DFT results

| Compound | Symmetry | Functional | Result | measured |
|---|---|---|---|---|
| titanium tin oxide (TiSn₃O₈) | Pc | r2SCAN | density 6.28 g/cm³; energy above competing phases 18 meV/atom; cohesive energy 5.31 eV/atom | - |
| zinc aluminum germanide (ZnAl₂Ge) | P4/mmm | r2SCAN | density 4.90 g/cm³; energy above competing phases 189 meV/atom; cohesive energy 2.94 eV/atom; states at Fermi level 0.35 per eV per atom | - |
| SnIF | P4/nmm | MS2 | density 5.45 g/cm³ | - |
| ilmenite-type ZnSiO3 | R-3 | r2SCAN | density 5.24 g/cm³; energy above competing phases 115 meV/atom; cohesive energy 5.31 eV/atom | density = 5.253 g/cm³ (ilmenite, X-ray density, powder X-ray diffraction) |
| Rb3Y2ScSe3S3 | Cm | r2SCAN | density 4.01 g/cm³; energy above competing phases 14 meV/atom; cohesive energy 4.61 eV/atom | - |
| RuIr₂ZnGa₂SnGe | Pnn2 | r2SCAN | density 11.62 g/cm³; energy above competing phases 68 meV/atom; cohesive energy 4.68 eV/atom | - |
| iron ruthenium silicide (Fe₄RuSi₅) | R-3m | r2SCAN | density 7.25 g/cm³; cohesive energy 5.15 eV/atom; states at Fermi level 0.114 per eV per atom | - |
| Li₃MgHf₈Zr₄N₁₆ | I4/mmm | PBEsol | density 9.67 g/cm³; energy above competing phases 19 meV/atom; states at Fermi level 0.13 per eV per atom | - |
| terbium aluminum boride (TbAlB₄) | Pbam | r2SCAN | density 6.19 g/cm³; energy above competing phases 15 meV/atom; states at Fermi level 0.09 per eV per atom | - |
| Cu9Be5AuSi5S20 | I-4 | r2SCAN | density 3.95 g/cm³; energy above competing phases 23 meV/atom; cohesive energy 4.20 eV/atom | - |
| FePtSb₅As | C2/m | r2SCAN | density 8.21 g/cm³; energy above competing phases 39 meV/atom; cohesive energy 3.44 eV/atom; states at Fermi level 0.01 per eV per atom | - |
| TiAl₉ intermetallic | Cmmm | r2SCAN | density 3.05 g/cm³; energy above competing phases 27 meV/atom; cohesive energy 3.85 eV/atom; states at Fermi level 0.40 per eV per atom | - |
| Tl4SrPbTi2S8 | P2 | r2SCAN+rVV10 | density 5.75 g/cm³; energy above competing phases 37 meV/atom; cohesive energy 4.17 eV/atom | - |
| sodium silver indium selenide (NaAgIn₂Se₄) | R3m | r2SCAN+rVV10 | density 5.85 g/cm³; energy above competing phases 24 meV/atom; cohesive energy 3.28 eV/atom | - |
| perovskite calcium ferrate(IV) | Pnma | r2SCAN | density 4.53 g/cm³; energy above competing phases -27 meV/atom; cohesive energy 5.33 eV/atom; states at Fermi level 0.06 per eV per atom | - |
| iron nickel beryllium boride (FeNi₂BeB₂) | Fmm2 | r2SCAN | density 6.79 g/cm³; energy above competing phases 131 meV/atom; cohesive energy 5.23 eV/atom; states at Fermi level 0.50 per eV per atom | - |
| Fe₂CoNi₃Pt₃ intermetallic | C2 | r2SCAN | density 13.56 g/cm³; energy above competing phases 61 meV/atom; cohesive energy 5.19 eV/atom; states at Fermi level 0.73 per eV per atom | - |
| SrAc₂Si₂O₈ | R-3m | r2SCAN+rVV10 | density 6.89 g/cm³; cohesive energy 6.74 eV/atom | - |
| niobium rhenium telluride (NbReTe) | F-43m | r2SCAN | density 11.14 g/cm³; energy above competing phases 413 meV/atom; cohesive energy 5.41 eV/atom | - |
| ScFe₂Ga intermetallic | I4/mmm | r2SCAN | density 6.36 g/cm³; energy above competing phases 245 meV/atom; cohesive energy 4.15 eV/atom; states at Fermi level 0.55 per eV per atom | - |
| LiSiSe | P-3m1 | r2SCAN+rVV10 | density 3.08 g/cm³; energy above competing phases 129 meV/atom; cohesive energy 3.79 eV/atom | - |
| gamma-lithium metaborate | - | r2SCAN | density 2.90 g/cm³; energy above competing phases -25 meV/atom; cohesive energy 5.92 eV/atom | LiBO2 (P21/c): density = 2.223 g/cm³ (298 K) |
| barium indium telluride (BaIn₂Te₄) | Cccm | r2SCAN+rVV10 | density 5.51 g/cm³; energy above competing phases -56 meV/atom; cohesive energy 3.46 eV/atom | - |
| Sr₂AgHg₂V₃O₁₂ | I4₁/acd | r2SCAN | density 6.06 g/cm³; energy above competing phases 33 meV/atom; cohesive energy 4.96 eV/atom | - |